| Compound | Case | Method | Remark | Log10 of the rate constant of the reaction from the adsorbed state in s⁻¹ (250 °C) |
|---|---|---|---|---|
| dried a-SiO2 with strained, exposed Si sites and 1.4 free OH/nm² | reaction Ru(tmm)(CO)3 → Ru(tmm)(CO)2* + CO (Ru(tmm)(CO)3 = tricarbonyl(trimethylenemethane)ruthenium) at a full inhibitor layer of aniline (bound by aniline → C6H6N* + H*; 1.4 per nm²), 1.45 nm² surface unit cell, gas-phase pressure of 10 Pa | transition-state theory on ωB97M-V//r2SCAN+rVV10 | not checked against measurements; an unconfirmed saddle; one patch of a glass that a learned potential made; the slab has a lower form; with estimated vibrations | -3.7 |
| NH2/NH-terminated amorphous Si3N4 (4.3 NH2/nm², 4.3 NH/nm²) | reaction N-H* + RuO4 → N-RuO3(OH)*, 1.16 nm² surface unit cell, gas-phase pressure of 10 Pa | transition-state theory on rev-vdW-DF2//r2SCAN+rVV10 | this method missed its lab check on sticking probabilities; a lower path may exist; a spin crossing wasn't calculated; an electron probably moves on adsorption; its edge-sharing tetrahedra may be unusually reactive; its electronic state is in doubt; one patch of a glass that a learned potential made; the slab has a lower form; with estimated vibrations | 2.7 |